| Formula | Symmetry | System | Functional | Remark | Result | measured |
|---|---|---|---|---|---|---|
| MoSi | P213, no. 198 | (001) surface plane, 7.3-Å-thick slab | GGA-PBEsol | - | density of states within about 0.2 eV of the Fermi energy 0.755 states/eV per atom | - |
| HgS | P63mc, no. 186 | (10-10) surface plane, 10.8-Å-thick slab | revTPSS | doubtful: so small a gap may close between the k-points | calculated E_gap 0.02 eV | bulk HgS (hexagonal, P3121): band gap 2.0 eV (300 K) |
| MoSi3C4 | P3m1, no. 156 | neutral C monovacancy (V_C) (site 3 of 4), 32-atom supercell, referenced to the pure elements | LDA | doubtful: it includes the strain energy of another functional's geometry | E_f 1.63 eV | - |
| ordered WS0.5Se1.5 | C2/m, no. 12 | 2D slab, 2-layer-thick film | GLLB-SC | - | hole eff. mass (directional harmonic avg.) 1.087 m₀ | - |
| HfSSe | C2/m, no. 12 | 2D slab, 1L | GGA-PBEsol | - | ionization potential 5.80 eV | - |
| wurtzite LiBr | - | neutral Br monovacancy (V_Br), 36-site supercell | optB88-vdW | - | net μ_spin per cell 1.001 Bohr magnetons; maximum local spin moment 0.027 Bohr magnetons | - |
| stishovite (SiO2) | P42/mnm | (110) surface, 15.0 Å film | RPBE | doubtful: it includes the strain energy of another functional's geometry | surface energy 0.84 J m-2 | SiO2 (amorphous, fused silica): mean surface energy 0.3 J/m² (approximate, solid-vapour) |
| ZrGeTe4 | Cmc21, no. 36 | (110) surface plane, 3.8-Å-thick slab | GGA-PBE | - | calculated minimum vertical band gap 1.216 eV | - |